First-principles data

crystal & symmetry & method & remark & net magnetic moment μ [μB/atom] \\
\hline
CeNiGa$_2$ & Cmmm & BEEF-vdW & the magnetic order is undecided & 0.23 \\
Nb2OsB2 & P4/mnc & r2SCAN & - & 0.00 \\
TiNb2Ru5Ge2 & R-3m & r2SCAN & - & 0.07 \\
nickel diselenide (NiSe$_2$) & P$\bar{1}$ & r²SCAN+rVV10 & - & 0.00 \\
barium diphosphate (Ba$_2$P$_2$O$_7$) & Pnma & r2SCAN & - & 0.00 \\
cadmium orthogermanate (Cd$_2$GeO$_4$) & Cmcm & r2SCAN & - & 0.00 \\
ordered Ba$_{0.5}$Ca$_{0.5}$O & P6$_3$mc, No. 186 & r2SCAN & - & 0.00 \\
ThRuSi & P4/nmm & r2SCAN & - & 0.00 \\
Rh$_3$AsTe$_3$ & Cm & PBE & - & 0.00 \\
Ra5Nb2O10 & C2 & r2SCAN & - & 0.00 \\
Sr8Ti7GeO24 & R-3 & r2SCAN & - & 0.00 \\
LiSr$_2$NI$_2$ & P$\bar{3}$m1 & r²SCAN+rVV10 & - & 0.00 \\
Cd$_2$SF$_2$ & P$\bar{3}$m1 & r²SCAN+rVV10 & - & 0.00 \\
YNi$_4$Cu & P$\bar{6}$m2 & r2SCAN & - & 0.21 \\
NpPd$_2$As$_2$ & I4/mmm & r2SCAN & - & 0.00 \\
Li$_2$PdO$_3$ & C2/m & r²SCAN+rVV10 & - & 0.00 \\
Zr3Mo2Si3 & P63/mcm & r2SCAN & - & 0.00 \\
Rh$_2$PbTe & P$\bar{6}$m2 & r2SCAN & - & 0.00 \\
TiRe$_4$OsN$_2$ & P$\bar{6}$m2 & r2SCAN & - & 0.00 \\
rubidium germanium bromide (RbGeBr$_3$) & P2$_1$/m & r²SCAN+rVV10 & - & 0.00 \\
α-lithium amide & I$\bar{4}$ & r²SCAN+rVV10 & - & 0.00 \\
Eu2BeSiF2 & R3m & r2SCAN & the magnetic order is undecided & 2.33 \\
PbCdI4 & C2/m & r²SCAN+rVV10 & - & 0.00 \\
ThIF$_3$ & Pnma & r²SCAN+rVV10 & - & 0.00 \\
LiInGeO$_4$ & Pnma & r²SCAN+rVV10 & - & 0.00 \\
Ac2ThO5 & R-3m & r2SCAN & - & 0.00 \\
LaSnI & P$\bar{3}$m1 & r²SCAN+rVV10 & - & 0.00 \\
Pd$_5$SbP & P4/mmm & BEEF-vdW & - & 0.00 \\
Ba3CaTb8Pd4O20 & I4 & HSE06 & 4f moments left out & 0.00 \\
Mg$_3$PCl$_3$ & Pm$\bar{3}$m & r²SCAN+rVV10 & - & 0.00 \\
Hf2Pb2B & P-3m1 & r2SCAN & - & 0.15 \\
La$_4$Ni$_2$CdSn & Pmc2$_1$ & r2SCAN & - & 0.00 \\